Calculated properties

Within HSE06, Sr11HgZn24O36 [P2/m] is found to have an E_form of -1.8 eV per atom. Within r2SCAN, Ni3CuGa3Al [R3] is found to have an E_form of -0.4 eV per atom. Ta2Pt3Se4S4 [Pbam] was studied in r2SCAN+rVV10, where its E_form equals -0.8 eV per atom. AlTiVO4 [Imma] was studied in r2SCAN, where its E_form equals -3.0 eV per atom. CoNi3 [P-3m1] was studied in r2SCAN, where its E_form equals 0.0 eV per atom. KTaWMoSe6 [P-6] (spin-paired calculation) was studied in r2SCAN+rVV10, where its E_form equals -0.9 eV per atom. Within r2SCAN, ZnBe3Te4 [P-4m2] is found to have an E_form of -0.5 eV per atom. Within r2SCAN, Sc3Hf3Hg2PbB8N [P3m1] is found to have an E_form of -0.9 eV per atom. KBa16Ag15Sb15P [P-6m2] was studied in HSEsol, where its E_form equals -0.9 eV per atom. Mg5TeSe3S [R-3m] was studied in r2SCAN, where its E_form equals -1.4 eV per atom. Within r2SCAN+U+rVV10, Cu6Al7GeO15(OH) [Pm] is found to have an E_form of -2.3 eV per atom. lithium permanganate (LiMnO4) [C2/m] was studied in r2SCAN+rVV10, where its E_form equals -1.5 eV per atom. Within r2SCAN+rVV10, Ga2SiTe [I-42d] is found to have an E_form of -0.2 eV per atom. KBiO3 [Pn-3] was studied in HSE06, where its E_form equals -1.1 eV per atom. Within r2SCAN+rVV10, La5RhTe4 [P-42m] is found to have an E_form of -1.6 eV per atom. Within r2SCAN, Sc3Sb4 [P4/nmm] is found to have an E_form of -0.8 eV per atom. Li2Mg10N3F13 [I4/mmm] was studied in r2SCAN+rVV10, where its E_form equals -2.9 eV per atom. Sc3Zr6C8 [P-31m] was studied in r2SCAN, where its E_form equals -0.8 eV per atom. Within HSE06, LiAgZnGeS4 [Pc] is found to have an E_form of -0.8 eV per atom. As measured, TiO(SO4) (phase not stated) has a formation enthalpy of -1637 kJ/mol (298 K). Within r2SCAN+U, titanium oxysulfate (TiO(SO4)) [P4/n] is found to have an E_form of -2.2 eV per atom. TlZr4Te5 [P-6m2] was studied in r2SCAN, where its E_form equals -0.9 eV per atom. Within r2SCAN, NaCa2SmS4 [Cmmm] is found to have an E_form of -2.3 eV per atom. CsRbF2 [Pnma] was studied in r2SCAN, where its E_form equals -2.9 eV per atom. Within r2SCAN+rVV10, K2BaHgTe2 [P-3m1] is found to have an E_form of -1.3 eV per atom.